Computed values

amorphous In3GaZn2O8 capped with amorphous Al2O3, O atom (bonded to 2 Al at 1.72 to 1.93 Å and 1 In at 2.11 Å; 2.4 Å from the defect's centre; 0.9 Å into the amorphous Al2O3 from the interface) at an O vacancy (charge +2; 0.1 Å into the amorphous In3GaZn2O8 from the interface) in a stack; HSE06 ΔSCF (remark: atoms' shifts narrowly missed their lab check; one small model of the interface; includes a wider rearrangement of the stack; atoms move off their sites); core-level shift (CLS) of O 1s from its mean binding energy inside the pristine (defect-free) amorphous Al2O3 -0.08 eV
F diffusion along the Σ5 (001) twist grain boundary in bcc Mo; r2SCAN meta-GGA (remark: this method missed its lab check); segregation energy relative to the most stable site in bulk Mo (negative = favourable) -2.46 eV
N on O's site in amorphous Ga-Zn oxide (Ga:Zn = 1:1), at an O site originally bonded to Ga at 1.85 Å, Ga at 1.89 Å, Zn at 1.97 Å; HSE06 hybrid DFT (remark: a learned potential made the glass; not checked against measurements, and a related check on crystals missed; the RPA puts such levels lower in energy; one site in one model; includes a lasting rearrangement of the glass); (+1/-1) level's depth below the conduction band minimum 1.66 eV
O vacancy near the amorphous La2O3/amorphous SiO2 interface, distance to interface 1 = 3.3 Å, in a-SiO2, Si coordination number 2; HISS (remark: one site in one model; a metastable level in HSE06; the same calculation in HSE06 missed its lab check); thermodynamic charge-state transition energy (+2/+1) measured from the valence band top of amorphous La2O3 1.47 eV; thermodynamic charge-state transition energy (+1/0) measured from the valence band top of amorphous La2O3 0.79 eV; thermodynamic charge-state transition energy (0/-1) measured from the valence band top of amorphous La2O3 4.81 eV
V_O + 2H defect close to the HfO2/Si(001) interface, 6.5 Å into amorphous HfO2 from interface 1, the upper Si(001) face against HfO2; TASK (remark: one site in one model; one charge is only metastable; the passivant doesn't stay bonded at the defect; an unsure charge correction; its depth differs with its charge; the same calculation in HSE06 missed its lab check); ε(+4/+2) − E_VBM, Si -0.78 eV; ε(+3/+2) − E_VBM, Si -2.05 eV
amorphous Al2O3 capped with amorphous ZrO2, interstitial H (charge +1; 4.1 Å into the amorphous ZrO2 from the interface; nearest its centre are H at 0.0 Å, O at 1.0 Å and O at 2.3 Å) in a stack; PBEsol on HSE06 geometries (remark: atoms' shifts narrowly missed their lab check; one small model of the interface); defect-induced O 1s BE shift in the initial-state approximation (one atom, 1.0 Å from the defect center) 1.37 eV; defect-induced O 1s BE shift in the initial-state approximation (one atom, 2.3 Å from the defect center) 0.12 eV; defect-induced initial-state O 1s binding-energy shift for one atom 2.5 Å from the defect center (lower-valued of 2 site types at that distance) 0.02 eV; defect-induced O 1s core-level binding energy shift (initial-state approximation, single atom at 2.5 Å from the defect centre, higher-valued of 2 groups there) 0.14 eV; defect-induced O 1s BE shift in the initial-state approximation (one atom, 2.7 Å from the defect center) 0.06 eV; defect-induced initial-state Zr 3d binding-energy shift for one atom 2.7 Å from the defect center (lower-valued of 2 site types at that distance) 0.18 eV
pristine (111) facet of Rh, ordered monolayer of the thiol C10H5F17S (R-SH → RS* + ½ H2, R = 1H,1H,2H,2H-perfluorodecyl), coverage 2.3 molecules nm⁻², 1 per surface cell; rev-vdW-DF2 (remark: this kind of calculation missed its lab check; such tilts were far too large); cant angle of the chains from the surface normal 57 °
the first intermediate in the aqueous cleavage of the Si-Ge bond of Si(GeH3)(OH)2-GeH3 (a cluster model of SiGe) by HF2⁻, 1 further explicit water, etchant at 1 mol/L, associative path; at this point: adduct; B3LYP-D4/C-PCM; interatomic distance r(Si-Ge) for the bond to the departing group 2.403 angstrom; Si–F distance to the incoming group 1.773 angstrom; angle of the new bond relative to the bond to the leaving group 88 °
SiHCl2 adsorbed on Si-terminated NbSi2(10-12) precovered with 6.5 Br per nm², 1.53 nm² cell; r2SCAN+rVV10//rev-vdW-DF2 (remark: the same calculation in rev-vdW-DF2 missed its lab check on clean surfaces; the surface itself rearranges); formation energy taking HCl(g), SiH4(g) and H2(g) as reference states -1.32 eV; ΔΔE_ads vs. clean surface (positive = weaker binding) 1.26 eV
the aqueous cleavage of the Si-Cl bond of Si(SiH3)3-Cl (a cluster model of silicon after a halogen's etch) by OH⁻, no further explicit waters, etchant at 1 mol/L, direct path with no adduct; ωB97M-V/SMD//B3LYP-D4 (remark: this method missed its lab check; rough, as its top isn't a saddle; with so few waters the barrier may be far off); ΔE‡_elec(gas) contribution to ΔG‡ (25 °C) -126.0 kJ mol⁻¹; solvation contribution to the Gibbs free energy of activation (implicit solvent, 25 °C) 110.7 kJ mol⁻¹; zero-point energy contribution to the Gibbs free energy of activation at 25 °C 6.1 kJ mol⁻¹; finite-temperature enthalpy correction to the Gibbs free energy barrier (without ZPVE) at 25 °C -0.9 kJ mol⁻¹; entropy correction (-TΔS) to the Gibbs activation energy at 25 °C 30.4 kJ mol⁻¹
cubic ScAl intermetallic [Pm-3m, No. 221], Ca-on-Al substitution, rich limits from the elemental reference phases or the onset of spontaneous vacancy formation, neglecting secondary compound phases; PBEsol on r2SCAN geometries (remark: not checked against measurements); solution energy of Ca under Sc-rich conditions, relative to bulk Ca 1.22 eV; solution energy of Ca under Al-rich conditions, relative to bulk Ca 2.15 eV
Ru(tmm)(CO) adsorbed on Al/Ru-terminated RuAl(110), tmm: trimethylenemethane; RPBE//rev-vdW-DF2 (remark: the same calculation in rev-vdW-DF2 missed its lab check); formation energy relative to Ru(s), CH4(g), H2O(g) and H2(g) 6.33 eV
a-Ga2O3, O atom (bonded to 3 Ga; 2.60 Å from the defect) at interstitial H (charge -1; as H on metal; nearest metals Ga at 1.7 Å, Ga at 1.9 Å, Ga at 2.8 Å, Ga at 3.2 Å and Ga at 3.3 Å); r2SCAN meta-GGA (remark: such values missed their lab check; a learned potential made the glass; usually not the lowest form at this charge); ¹⁷O quadrupolar coupling constant C_Q 6.32 MHz; EFG asymmetry parameter η 0.69
antiferrodistortive TiSrO3, Os-on-Ti substitution, charge -1, spin 1/2, about C4h symmetry; PBEsol on HSE06 geometries (remark: some of the distortion may be the host's own); sum of O atomic spin populations 0.34 electrons; sum of Os atomic spin populations 0.63 electrons; sum of Sr atomic spin populations 0.01 electrons; sum of Ti atomic spin populations 0.03 electrons
Al5Y3O12 garnet, Co-on-Y substitution; HSE06 hybrid DFT (remark: the carriers may be the host's own; a charge may not be stable; this method missed its lab check); highest thermodynamically stable charge state 2 e
fluorinated m-HfO2(-111) with 18.3 F/nm², reaction Hf* + F* + SiCl4(g) → HfCl* + SiFCl3(g) at a top Hf atom (originally bonded to 6 F; already out on the surface, 6.3 Å from its lattice site), rebuilt surface geometry, in-plane cell area 1.31 nm²; HSE06-D3(BJ)//r2SCAN+rVV10 (remark: not checked against measurements; the surface has many rebuilt forms, and lower ones may exist; the surface is metastable, as it has a lower form); reaction energy ΔE for taking up the ligand -0.31 eV
*Ni(C2H5)Cl → *Ni(C2H4)Cl + *H on Ni2Al3(10-11) (Al-terminated); rev-vdW-DF2 (remark: the barrier may be too low, as DFT didn't follow the whole path); d(C–H) at the transition state for the bond being cleaved 1.54 angstrom; magnitude of the TS imaginary frequency with the slab atoms held fixed 847 cm^-1; transition-state net Bader charge of the adsorbate -2.53 e; ΔE_ZPE‡ for the forward reaction -0.07 eV
antipolar orthorhombic (Pbca) ZrO2 with Na on 6.25% of the cation sites and compensating vacancies on 4.69% of the O sites, stress-free, one quasi-random Zr30Na2O61 cell; GGA-PBEsol (remark: not checked against measurements); theoretical energy gap (counting any defect levels) 3.69 eV
amorphous In-Ga oxide (In:Ga = 3:1), In atom (bonded to 5 O; to 6 O without the defect; 2.52 Å from the defect) at an O vacancy (charge +2; the missing O was bonded to 3 In and 1 Ga; nearest metals In at 2.2 Å, Ga at 2.2 Å, In at 2.3 Å, In at 2.5 Å and In at 3.3 Å); r2SCAN meta-GGA (remark: such values missed their lab check, which had only other elements; a learned potential made the glass; the structure isn't a minimum in HSE06); ¹¹⁵In quadrupole coupling C_Q (eQV_zz/h) 330 MHz; EFG asymmetry parameter η 0.39
gaseous IrF, name: iridium monofluoride; binary-encounter-Bethe (BEB) theory on G0W0 levels//ωB97X-D3(BJ) (remark: not checked against measurements); total cross section for ionization by electron impact at 10 eV 0.168 Å²; total cross section for ionization by electron impact at 12 eV 0.856 Å²; total cross section for ionization by electron impact at 15 eV 1.99 Å²; total cross section for ionization by electron impact at 20 eV 3.83 Å²; total cross section for ionization by electron impact at 30 eV 6.09 Å²; total cross section for ionization by electron impact at 50 eV 7.85 Å²
4H-SiC, As-on-Si substitution next to a Cl-on-C substitution, 4H polytype, charge -1, spin 1/2, on the hexagonal site of C and the hexagonal site of Si, about C1 symmetry, nucleus: Si with 3 C at 1.83 to 1.84 Å and 1 Cl at 2.40 Å, with the most spin; PBEsol on HSE06 geometries (remark: the isotropic part lacks core polarization); A_iso(²⁹Si) -61.6 MHz; b(²⁹Si) (A∥ = a + 2b) -29.9 MHz
amorphous In-Ga-Zn oxide (In:Ga:Zn = 1:3:6), Zn atom (bonded to 4 O; 3.18 Å from the defect) at interstitial H (charge -1; as a hydroxyl; nearest metals Zn at 2.5 Å, Ga at 2.5 Å, Zn at 2.5 Å, Ga at 2.7 Å and Zn at 3.0 Å); LAK on r2SCAN geometries (remark: such values missed their lab check; a learned potential made the glass; metals trap two of the electrons, and in HSE06 such forms are almost never as stable as charge +1; includes a lasting rearrangement of the glass); ⁶⁷Zn quadrupolar coupling constant C_Q 35.2 MHz
cubic diamond (C), interstitial Cu atom, charge state q = 0, spin S = 1/2, defect density 1×10²⁰ cm⁻³; PBEsol (partly with r2SCAN force constants) + T-matrix and Boltzmann transport (remark: the same calculation in r2SCAN missed its lab check; leaves out scattering by the defect's spin or reorientation; rough, as its electronic state depends on the k-points; the force constants are rough); decrease in the lattice contribution to the thermal conductivity at 300 K 86 %; defect-induced thermal resistivity at 300 K 2.7 m K/kW
bare Ni(111), ordered monolayer of the phosphonic acid C7H9O3P (R-PO(OH)2 → RPO3H* + ½ H2, R = benzyl), 4.81 molecules per nm², 2 per cell; rev-vdW-DF2 (remark: this kind of calculation missed its lab check; such changes were mostly too negative); coating-induced work function change -1.08 eV
hexagonal Co [P63/mmc, No. 194], cleavage fracture on a (0001) plane decorated with Pt_Co substitutional defects, platinum sheet concentration 4.78/nm², equivalent to 1 in every 4 primitive planar cells, neutral supercell, split at an interlayer distance of 1.98 Å and then relaxed, Pt on the exposed face; GGA-PBEsol; work function φ (of the face with Pt) 5.31 eV
MoC [P-6m2], Zn migration by the vacancy mechanism, on C's site, paired with a vacancy of C; RPBE on r2SCAN geometries (remark: the same calculation in r2SCAN missed its lab check); E_a for diffusion at constant c_v 1.55 eV
α-cristobalite SiO2(101) with a single-silanol density of 4.9 nm⁻², band of the Si-O stretch of OH bonded to Ru and Si (one mode per cell) at the reacting site after the step O-Ru(C5H5)(CO)2* + H2O → O-Ru(OH)(CO)2* + CpH (earlier: RuCpEt(CO)2 binds at O-H and loses Et as C2H6), in-plane cell area of 1.6 nm²; GGA-PBEsol (remark: such values missed their lab check in r2SCAN+rVV10; the product may have lower forms); harmonic wavenumber 816 cm^-1
gas-phase dissociative electron attachment e⁻ + LaPhCl2 → LaPhCl + Cl⁻; PBE0-D3(BJ)//ωB97X-D3(BJ) (remark: not checked against measurements); E_th (thermochemical, 0 K) 1.76 eV
gaseous IrCp(CO)(NCMe), name: (acetonitrile)(carbonyl)(cyclopentadienyl)iridium; binary-encounter-Bethe (BEB) theory on G0W0 levels//ωB97X-D3(BJ) (remark: not checked against measurements); total cross section for ionization by electron impact at 50 eV 27.4 Å²; total cross section for ionization by electron impact at 70 eV 29.0 Å²; total cross section for ionization by electron impact at 100 eV 28.3 Å²; total cross section for ionization by electron impact at 200 eV 22.7 Å²; total cross section for ionization by electron impact at 500 eV 13.4 Å²; total cross section for ionization by electron impact at 1000 eV 8.17 Å²
borosilicate glass B-O scission by H3PO4 (aqueous, cluster model B(OH)2-OSi(OH)3), no added explicit water, 1 mol L⁻¹ etchant, associative reaction path; LC-ωPBE-D3(BJ)/SMD//B3LYP-D4 (remark: this method missed its lab check); overall free-energy barrier ΔG‡ (25 °C, largest climb from the reactants or any earlier minimum) 50.0 kJ mol⁻¹; log10 of the Eyring rate constant per bond (s⁻¹) at 25 °C and 1 M etchant 4.0
Ni3Si [Pm-3m], dissolved Ga, rich limits set by the pure elements or spontaneous vacancies, ignoring other compounds; RPBE on r2SCAN geometries (remark: not checked against measurements); equilibrium activation energy for diffusion by the interstitial mechanism, relative to its most stable site (Ni-rich limit) 5.02 eV; equilibrium activation energy for diffusion by the interstitial mechanism, relative to its most stable site (Si-rich limit) 4.24 eV
Hf0.5Zr0.5O2 in the tetragonal P42/nmc structure with Y replacing 3.12% of the cations and F replacing 1.56% of the anions, cell and ions relaxed to zero stress, single Zr16Hf15YO63F SQS cell; HSE06 hybrid DFT (remark: the same calculation in r2SCAN+rVV10 missed its lab check; functionals disagree widely); tr(ε^S)/3 (static, relative) 71.7; smallest principal component of the clamped static dielectric tensor 18.3; intermediate principal component of the static permittivity tensor (clamped) 90.9; highest principal static relative permittivity at constant strain 105.9